Simulation summary

Pb3MoO6 [#15] was studied in Meep, on r2SCAN with the gap of HSE06, where its wire-grid polarization extinction ratio (PER) at 193 nm equals 38.5 dB and its TM transmittance of the wire grid at 193 nm equals 27 %. Within r2SCAN meta-GGA, LaTcO5 [#141] is found to have a bulk modulus of 25 GPa. Within r2SCAN+rVV10, NaSnP [P63mc] (temperature: 300) is found to have a κL along the highest-κ direction at 300 K (r2SCAN, BTE) of 5.04 W/(m K), a mean κ_lat at 300 K with no phonon–isotope scattering (r2SCAN phonon BTE) of 4.07 W/(m K), a Γ_4ph/Γ_total of heat-carrying phonons at 300 K (r2SCAN, BTE) of 15.0 %, a phonon mean-free-path at a normalised accumulated thermal conductivity of 0.5 at 300 K (Peierls–Boltzmann equation, r²SCAN) of 23.6 nm, a r2SCAN phonon thermal conductivity in the a direction at 300 K from Boltzmann transport theory of 5.04 W/(m K) and a κL along b at 300 K (r2SCAN, phonon BTE) of 5.04 W/(m K). Within Boltzmann equation in r2SCAN, SrWSiN4 [#173] (temperature: 300) is found to have a lattice thermal conductivity (κxx + κyy + κzz)/3 at 300 K (r2SCAN, BTE) of 1.57 W/(m K), a 300 K lattice thermal conductivity (LTC) in the lowest-κ direction from r2SCAN Boltzmann transport calculations of 1.38 W/(m K), a highest-to-lowest directional ratio of lattice thermal conductivity κl at 300 K obtained by solving the BTE with r2SCAN force constants of 1.43, a mode-averaged phonon linewidth normalized by frequency at 300 K with the r2SCAN meta-GGA of 2.3 % and a wave-like tunneling fraction of the lattice thermal conductivity at 300 K from the Boltzmann transport equation with r2SCAN of 32.62 %. The (201) surface of Hf3Ge [P42/n] was studied in r2SCAN meta-GGA, where its E_vac − EF equals 3.65 eV. Pb3SbF9 [#129] was studied in r2SCAN+rVV10, where its atomic volume equals 16.0 Å3/atom. Within r2SCAN+rVV10, AlSi4C4N [#31] is found to have a formation energy per atom of -0.58 eV per atom. Within HSE06 hybrid DFT, CdZnI4 [#110] is found to have a calculated electronic band gap of 3.64 eV.